DFT results

LDA run on SbSeCl (space group P63mc), sheet, 1 layer (remark: doubtful) finished: valence band maximum below the vacuum level = 6.63 eV
LDA run on Ba2HfO4(001) slab (space group I4/mmm, No. 139), 13.3-Å-thick slab finished: valence band maximum below the vacuum level = 3.43 eV
LDA run on BaMgAsH(101) slab (space group P4/nmm, No. 129), 11.9-Å-thick slab finished: valence band maximum below the vacuum level = 4.86 eV
HSE06 run on NbO2(001) slab (space group P2_1/c, No. 14), 10.1-Å-thick slab (remark: doubtful: this k-mesh is coarse for a metal) finished: valence band maximum below the vacuum level = 5.22 eV
r2SCAN run on CdZn4Se4Te(010) slab (space group Imm2, No. 44), 4.1-Å-thick slab finished: valence band maximum below the vacuum level = 5.22 eV
r2SCAN run on BaO3 (space group Aea2), (010) surface, 10.7 Å film finished: valence band maximum below the vacuum level = 4.66 eV
r2SCAN run on GeTe2, (001) film, about 12 Å thick finished: valence band maximum below the vacuum level = 5.39 eV
HISS run on SnSSe, sheet finished: valence band maximum below the vacuum level = 7.24 eV
TASK run on Cd3ZnS2Se2(010) slab (space group Amm2, No. 38), 10.5-Å-thick slab finished: valence band maximum below the vacuum level = 5.26 eV
WC run on NaLiTe (space group P4/nmm), (100) surface, 6.7 Å film finished: valence band maximum below the vacuum level = 4.60 eV
mBEEF run on KTlO2(11-20) slab (space group R-3m, No. 166), 8.6-Å-thick slab finished: valence band maximum below the vacuum level = 4.85 eV
HISS+SOC run on LaInPo2(110) slab (space group Amm2, No. 38), 9.7-Å-thick slab finished: valence band maximum below the vacuum level = 3.76 eV